Task: estimate the HSE12 result for Sn4SbAs2 [I-42m].
Answer: density of states within about 0.4 eV of the Fermi level 0.261 states/eV per atom

Q: What does HSE06 give for Sb_Ti in Zr2TiSiO8 [Cmm2] (1 out of 4)?
A: The lattice constant a is 6.503 Å, the lattice constant b is 6.573 Å, the lattice constant c is 6.119 Å, the mean distance from the doped site to its 6 nearest neighbours is 1.983 Å and the change in volume per atom is 1.021 %.

Task: estimate the PET-MAD-S 1.6 (machine-learned potential) result for the (10-10) La3Au2Ag3 surface [P-62m] (film thickness 19.3 Å).
Answer: surface energy 1.11 J/m2

Q: What does r2SCAN give for Rb2InBiBrCl5 [P1]?
A: The mean electron mass is 0.53 m_e.

Q: What does PBEsol give for the (100) Y3Pd surface [Pnma] (film thickness 10.4 Å)?
A: The mean distance to the nearest neighbour is 2.823 Å, the distance between the film's outermost nuclei is 8.978 Å and the shortest distance between two atoms is 2.722 Å.

Q: What does PBEsol give for L12 TaCo3 [Pm-3m]?
A: The density of states within about 0.4 eV of the Fermi level is 1.089 states/eV per atom.

Q: What does r2SCAN give for La8GeSe4S3 [R-3m]?
A: The lattice constant a is 8.528 Å and the lattice constant c is 21.14 Å.

Task: estimate the r2SCAN+SOC result for Mn_Cu in Co2CuAl3 [P4/mmm] (1 out of 4).
Answer: density of states within about 0.4 eV of the Fermi level 0.424 states/eV per atom